DFT results

1. Sb2Se2Te (R-3m), -3% uniaxial strain along [0001]: r²SCAN+D3(BJ) energy relative to the unstrained structure 2.733 meV/atom, uniaxial stress (+ tensile, − compressive) -1.016 GPa
2. SrSi2-type BaSi2, +2.4% (001) biaxial strain: r2SCAN energy relative to the unstrained structure 8.970 meV/atom, direction-averaged in-plane stress σ_ip (positive for tension) 2.276 GPa
3. C (Fd-3m), -1.2% (110) biaxial strain: r2SCAN energy relative to the unstrained structure 6.881 meV/atom, direction-averaged in-plane stress σ_ip (positive for tension) -15.97 GPa
4. thortveitite-type Sc2Ge2O7 (C2/m), +0.75% (100) biaxial strain: MACE-MPA-0+D3(BJ) (machine-learned potential) energy relative to the unstrained structure 0.864 meV/atom, direction-averaged in-plane stress σ_ip (positive for tension) 1.455 GPa